## monoclinic Y2O3 in C2/m, +4.5% biaxial strain in the (010) plane, other dimensions held
DFT-PBEsol results
electron effective mass: 1.09 mₑ

## WAu3Ni in C2/c, monoclinic
DFT-r2SCAN results
mass density: 17.58 g cm⁻³
mean NN distance: 2.642 Å
lattice constant a: 4.859 Å
unit cell dimension b: 13.86 Å
c-axis lattice parameter: 4.856 Å
lattice angle β of the conventional cell: 105.7 degrees

## K4AuCuAsP in Cm
DFT-HSE06 results
lattice constant a: 7.574 Å
unit cell dimension b: 9.969 Å
c-axis lattice parameter: 5.996 Å
mass density: 3.836 g cm⁻³
mean NN distance: 2.841 Å
lattice angle β of the conventional cell: 90.88 degrees

## CoRh3As4P4 in P1
DFT-PBEsol results
direction-averaged hole mass m_h (harmonic mean): 0.235 mₑ

## rhombohedral perovskite LaCrO3, +3% biaxial strain in the (10-10) plane
mBJ results
net magnetization: 0.00 μB per atom

## HfCu4Zn in F-43m, cubic, -1.5% uniaxial strain along [110]
DFT-HSE06 results
calculated energy gap: 0.00 eV

## HfCuPb in Pnma, orthorhombic
BLYP results
DOS near E_F (about ±0.4 eV): 0.551 states/eV per atom

## ZrPdNi2Si4 in Pm, monoclinic
DFT-PBEsol results
calculated energy gap: 0.00 eV

## Cu2HgGeTe4 in Aem2, orthorhombic
DFT-HSE06 results
DOS near E_F (about ±0.4 eV): 0.159 states/eV per atom

## CePt4In in F-43m, cubic, +1% biaxial strain in the (001) plane
DFT-r2SCAN results
DOS near E_F (about ±0.2 eV): 0.776 states/eV per atom
strain energy: 2.499 meV/atom
mean biaxial stress (tension positive): 2.104 GPa

## Nb3Cr3Ge2 in R32, rhombohedral, on the lattice of V3Cr3Ge2
DFT-r2SCAN results
DOS near E_F (about ±0.2 eV): 0.411 states/eV per atom

## Rb2AgTlF6 in C2/m, monoclinic, +1% uniaxial strain along [100]
DFT-PBEsol results
remark: doubtful
direction-averaged hole mass m_h (harmonic mean): 1.633 mₑ

## Ni2Cu3 in Immm, orthorhombic, +1% biaxial strain in the (100) plane
DFT-HSE06 results
remark: doubtful
mean atomic volume: 11.9 Å³ per atom

## Pb3ZnS2Se2 in P3m1
DFT-r2SCAN results
mean atomic volume: 31.8 Å³ per atom

## BaAg2MnS4 in I222, orthorhombic
DFT-PBEsol results
DOS near E_F (about ±0.2 eV): 0.372 states/eV per atom
spin polarization near the Fermi level: 86.34 %
highest spin magnetic moment among all atomic sites: 2.852 μ_B

## Ba3SiBr2 in Immm, orthorhombic
PET-MAD-S 1.6 (machine-learned potential) results
lowest zone-center optical phonon frequency (negative if imaginary): 47.99 1/cm

## TaNb2VN4 in Pmm2
LAK results
mean atomic volume: 10.6 Å³ per atom

## InAlPAs in I4_1md, tetragonal
DFT-r2SCAN results
ΔH_f: -0.18 eV atom⁻¹

## In4Ga2Te3Se3 in P3m1, trigonal
HSE06+D3 results
calculated energy gap: 1.01 eV

## Si2Ge3 in R3m, rhombohedral, at 6 GPa
DFT-HSE06 results
calculated direct band gap: 1.732 eV

## LaY3Ag2 in P4/mmm, tetragonal
SevenNet-l3i5 (machine-learned potential) results
arithmetic mean of the Voigt and Reuss shear moduli: 16.51 GPa
Young's modulus (Voigt–Reuss–Hill average): 44.31 GPa
elastic modulus C11: 68.41 GPa
elastic modulus C12: 33.98 GPa
elastic modulus C13: 38.67 GPa
elastic modulus C33: 61.27 GPa

## TbPtAs in F-43m, cubic
DFT-PBEsol results
lattice constant a: 6.344 Å
mass density: 11.16 g cm⁻³
mean NN distance: 2.747 Å

## alpha-TeO2 in P41212
HSE06+BSE results
E_b^exc of the direct-exciton ground state: 0.552 eV
R(589 nm): 17.27 %
optical constant n at 589 nm: 2.422
lab value: refractive index = 2.35

## PbHgZn2Se4 in P3m1, trigonal
DFT-r2SCAN results
mean atomic volume: 27.9 Å³ per atom